Computed values

Task: estimate the PET-OMat-S (machine-learned potential) result for VRe (P21/m) (+3% shear strain between [010] and [100]).
Answer: E_strained − E_unstrained 5.085 meV atom⁻¹ and shear stress 3.815 GPa

Task: estimate the r2SCAN result for TiHf2NbO8 (Cm) (-2.4% uniaxial strain along [001]).
Answer: longest Nb bond length in the first coordination shell 2.061 Å and mean transverse strain ε_trans 0.930 %